According to rev-vdW-DF2, CH3C(O)O on Co(0001) has a nearest surface Co distance from adsorbate O of 1.96 Å, a longest carbon-hydrogen bond length in the adsorbate of 1.10 Å, a C–C bond distance in the adsorbate of 1.50 Å and a d(C–O) in the adsorbate of 1.27 Å.